r²SCAN+rVV10 with HSE06 band edges run on stibnite diantimony trisulfide (space group #62), Si_Sb center, 4c Wyckoff site, 5 S neighbors, mean distance 2.70 Å (remark: this method missed its lab check on levels) finished: ZPL energy for hole capture by the -1 charge state = 1.19 eV, structural relaxation energy after a defect of charge -1 captures a hole = 0.63 eV, average vibrational quantum for hole capture by a center of charge -1 = 29 meV, lower bound on the Huang–Rhys factor S for hole capture in charge state -1 = 22.0, classical energy barrier for hole capture by multiphonon emission at charge -1 = 0.12 eV, spectral width of the emission at T = 300 K (h⁺ capture, initial q = -1) = 0.45 eV
r²SCAN+rVV10//rev-vdW-DF2 run on reaction NH₃* + I* → NH₂* + HI* on the W(110) surface (remark: the same calculation in rev-vdW-DF2 missed its lab check; a lower path, on which other bonds change too, may exist) finished: activation barrier from reactants adsorbed at infinite separation = 2.30 eV
r²SCAN+rVV10 run on acetic acid adsorbed on AlN(10-10), with one F on each top Al and one H on each top N, not dissociated, surface concentration 1.08E14 cm-2 finished: adsorbate net charge from Bader analysis = 0.02 e, ΔE_vac on adsorption = -0.73 eV
r²SCAN run on amorphous InGaZnO_x (In/Ga/Zn molar ratio 1/3/2), In atom (bonded to 6 O; to 5 O without the defect; 2.75 Å from the defect) at interstitial H (charge -1; as a hydroxyl; nearest metals Ga at 2.4 Å, Ga at 2.7 Å, Ga at 2.7 Å, In at 2.7 Å and In at 2.8 Å) (remark: not checked against measurements; a learned potential made the glass; metals trap two of the electrons, and in HSE06 such forms are almost never as stable as charge +1; without the cell's charged background, about 0.2 eV higher per unit of positive charge; with the core hole its sign may differ) finished: initial-state ΔBE(In 1s) vs. the In mean in the defect-free film = 0.23 eV, initial-state In 1s core-level binding energy shift relative to the same atom in the defect-free structure = -0.08 eV
PBEsol on HSE06 geometries run on zinc blende boron nitride, Si_B-V_N complex, charge 0, spin 1, about C3v symmetry, nucleus: Si with 3 N at 1.85 Å and 3 B at 2.18 Å, part of the defect and with the most spin finished: net unpaired spin inside the atomic Voronoi polyhedron = 0.361 electrons
HSE run on monoclinic zirconium(IV) oxide (space group #14), Ge_Zr-Y_Zr complex, minimum-energy configuration at every charge state (remark: the pair may not be bound; not checked against measurements) finished: change in defect formation energy at -1.5% volumetric strain under hydrostatic deformation, charge state -3, Fermi level at the VBM = 322 meV, change in defect formation energy at +1.5% volumetric strain under hydrostatic deformation, charge state -3, Fermi level at the VBM = -279 meV, change in defect formation energy at -2% biaxial strain in the (001) plane for charge state -3, with the Fermi level at the VBM = 740 meV, change in defect formation energy at +2% biaxial strain in the (001) plane for charge state -3, with the Fermi level at the VBM = -670 meV, formation energy relative to the unstrained crystal at -1% strain under [100] uniaxial stress, charge -3, Fermi energy at the valence band edge = 196 meV, formation energy relative to the unstrained crystal at +1% strain under [100] uniaxial stress, charge -3, Fermi energy at the valence band edge = -200 meV
HSE06 on r²SCAN geometries run on amorphous oxide of In and Ga in the atomic ratio 1:1, O atom (bonded to 1 In and 2 Ga; 3.70 Å from the defect) at interstitial H (charge -1; as H on metal; nearest metals In at 1.8 Å, Ga at 2.9 Å, Ga at 3.0 Å, Ga at 3.2 Å and Ga at 3.3 Å) (remark: such values missed their lab check; a learned potential made the glass; usually not the lowest form at this charge) finished: oxygen-17 quadrupolar coupling C_Q = 3.99 MHz
ωB97M-V/SMD//B3LYP-D4 run on aqueous Si-N bond scission in Si(SiH₃)₃-NHSiH₃, a silicon-rich nitride cluster, by HF, 3 additional explicit water molecules, 1 M etchant, associative mechanism (remark: this method missed its lab check; no saddle was found, so a constrained structure stands in for it) finished: electronic energy change from the isolated reactants to transition state 2 (Si-N bond dissociation) = -22.5 kJ mol⁻¹